## thermal ALD of Ni on an Ni(111) substrate with sequential NiCp2 and NH3 exposures, NiCp2 first, doses: 10 Pa for 2 s then 100 Pa for 10 s, with 5 s purges
a mean-field microkinetic model on r2SCAN+rVV10//rev-vdW-DF2 (worse than guessing on published processes) results
remark: this model missed its lab check; the model has no sink for the precursor's carbon, so any that stays limits growth; no sign that the precursor is stable; saturation is unsure, as dense layers rebuild the surface
upper edge of the ALD window within the scanned range of 50 to 400 °C: 400 °C

## thermal ALD of Ru on Ru(10-15) from Ru(1,3-cyclohexadiene)(CO)3, followed by HCOOH, doses: 10 Pa for 2 s then 100 Pa for 10 s, with 5 s purges, chd: 1,3-cyclohexadiene
a mean-field microkinetic model on r2SCAN+rVV10//rev-vdW-DF2 (worse than guessing on published processes) results
remark: this model missed its lab check; every site acts as a step edge in the model; the precursor already loosens a ligand as it lands; the model has no sink for the precursor's carbon, so any that stays limits growth; no sign that the precursor is stable; near this end, a gap in growth may be false, as a full layer can jam in the model
upper edge of the ALD window within the scanned range of 50 to 400 °C: 100 °C